Formula; Case; Method; Remark; Switching barrier [meV per 5-atom cell]
an α-In2Se3-type monolayer of Ga2Se3; at -1% biaxial strain, uniform polarization reversal at fixed lattice; HSE06 on r2SCAN+rVV10 geometries; "not checked against measurements; not at this method's own saddle"; 40.82
an α-In2Se3-type monolayer of In2Se3; uniform polarization reversal at fixed lattice; LDA; not checked against measurements; 37.84
an α-In2Se3-type monolayer of In2S3; at -4% biaxial strain, uniform polarization reversal at fixed lattice; PBEsol; not checked against measurements; 6.95